Computed values

Crystal & Symmetry & Method & Result \\
\hline
KLiHgS2 & I-4m2, no. 119 & r²SCAN & size of the Li NMR quadrupolar coupling CQ 0.044 MHz; highest Li NQR frequency 0.022 MHz; Vzz at the S nucleus -9.11 ×10²¹ V/m²; η of the EFG at S 0.78; size of the S NMR quadrupolar coupling CQ 15.3 MHz; highest S NQR frequency 8.38 MHz \\
Zr2Pt9Bi & P4/mmm & r²SCAN & size of the Bi NMR quadrupolar coupling CQ 190 MHz; highest Bi NQR frequency 31.6 MHz \\